{"formula": "gaseous BCl(NMe3)", "case": "name: chloro(trimethylamine)boron", "xc": "G0W0@ωB97X-D3(BJ)//ωB97X-D3(BJ)", "remark": "not checked against measurements", "ionisation energy of occupied level 11, counted from the highest, degenerate levels grouped [eV]": 21.3, "ionisation energy of occupied level 12, counted from the highest, degenerate levels grouped [eV]": 24.1, "ionisation energy of occupied level 13, counted from the highest, degenerate levels grouped [eV]": 24.6, "ionisation energy of occupied level 14, counted from the highest, degenerate levels grouped [eV]": 30.3}
{"formula": "gaseous SiMe(OEt)", "case": "name: ethoxo(methyl)silicon", "xc": "G0W0@ωB97X-D3(BJ)//ωB97X-D3(BJ)", "remark": "not checked against measurements", "ionisation energy of occupied level 11, counted from the highest, degenerate levels grouped [eV]": 20.6, "ionisation energy of occupied level 12, counted from the highest, degenerate levels grouped [eV]": 22.4, "ionisation energy of occupied level 13, counted from the highest, degenerate levels grouped [eV]": 24.3, "ionisation energy of occupied level 14, counted from the highest, degenerate levels grouped [eV]": 31.1}